| Compound | Symmetry | System | measured | Theory | Remark | Result |
|---|---|---|---|---|---|---|
| rhombohedral antimony(III) iodide | - | - | density 4.917 g/cm³ (hexagonal, 290 K) | rev-vdW-DF2 | - | ρ 5.07 g/cc; formation energy with respect to competing phases -125 meV atom⁻¹ |
| K2Pb2O3 | I213 | - | - | at 0 K, r²SCAN+rVV10 | - | largest clamped electro-optic coefficient 0.50 pm/V; highest clamped EO figure of merit n³r 5.3 pm/V; maximum clamped electro-optic figure of merit n³r/ε (ε along the field) 0.55 pm/V |
| AgBiOSe | P4/nmm | - | - | hybrid DFT (HSE06) | - | theoretical lowest direct bandgap 1.32 eV; ρ 9.02 g/cc; formation energy with respect to competing phases -1 meV atom⁻¹ |
| CrB-type HfAl | Cmcm, orthorhombic | wavelength: 633, thickness: 10 | - | r²SCAN+rVV10, from the optical spectrum | - | intraband plasma energy ħω_p 4.83 eV |
| HoTaO4 | P2/c | - | - | DFT (r2SCAN) | 4f moments left out | magnetization M 0.00 μB/atom |
| C14 LuMg₂ | - | - | - | DFT (r2SCAN) | - | ρ 5.01 g/cc; formation energy with respect to competing phases -13 meV atom⁻¹; cohesive energy of the solid 2.63 eV per atom; density of states at the Fermi level 0.76 per eV per atom |
| Na2TlAgF6 | R3 | - | - | DFT (r2SCAN) | - | ρ 5.33 g/cc; formation energy with respect to competing phases 11 meV atom⁻¹; cohesive energy of the solid 3.48 eV per atom |
| RbZnSb | P6₃/mmc, hexagonal | - | - | hybrid DFT (HSE06) | - | mean atomic volume 34.1 Å^3/atom |
| B2 MgAg | Pm-3m | - | - | PBEsol with the coupling to phonons | - | Sommerfeld constant γ 1.63 mJ/(mol K²) |
| Mg₆AuGa₂ | P6̄2m, hexagonal | wavelength: 300, thickness: 10 | - | PBEsol, for the best-conducting or the mean polarisation | - | lowest plasmon energy for the electric field along the most conductive direction or averaged over directions 11.72 eV |
| K₂Li₂Be₃F₁₀ | P2₁2₁2, orthorhombic | - | - | r²SCAN+rVV10 | - | ρ 1.91 g/cc; cohesive energy of the solid 4.85 eV per atom |
| Na₃Y(BO₃)₂ | Pnma, orthorhombic | - | - | DFT (r2SCAN) | - | ρ 3.16 g/cc; cohesive energy of the solid 5.75 eV per atom |